1. HfZrAu₂Ga₂ (space group P6̄m2): r²SCAN Fermi-level density of states 0.30 per eV per atom
2. LaY₂Ni₆ (space group P6/mmm): r2SCAN + spin-orbit coupling magnetocrystalline anisotropy coefficient 0.67 MJ/m³, magnetic anisotropy energy (MAE) 0.11 meV per magnetic atom
3. Y3RhIr2Zn2Sn (space group Amm2): r²SCAN λ_dip (reflectance) 500 nm, dip reflectivity R_dip 51 %
4. SrCr₂As₂ (space group I4/mmm): r²SCAN average QTAIM atomic volume of Sr 19.4 Å³, average QTAIM atomic volume of Cr 13.8 Å³, average QTAIM atomic volume of As 28.7 Å³
5. AlCrSbO₆ (space group P4₂nm): r2SCAN+U mean net atomic charge of Al from Bader analysis 2.60 e, mean net atomic charge of Cr from Bader analysis 2.14 e, mean net atomic charge of Sb from Bader analysis 3.11 e, mean net atomic charge of O from Bader analysis -1.31 e
6. CeAuCd (space group P6̄2m): r²SCAN cadmium 4d occupation number per atom 9.9, band center ε_4d − EF of occupied Cd states -9.00 eV
7. Mg4PdAu5 (space group C2/m): r²SCAN Pd-4d N(EF) per eV per Pd atom 0.21, Au-5d N(EF) per eV per Au atom 0.058
8. LaNiPN (space group P4/nmm): r²SCAN shear elastic modulus 88.0 GPa, elastic modulus 223 GPa, Poisson's ratio 0.27, density ρ 6.86 g/cm3, bulk modulus under hydrostatic loading 157 GPa, universal anisotropy 0.07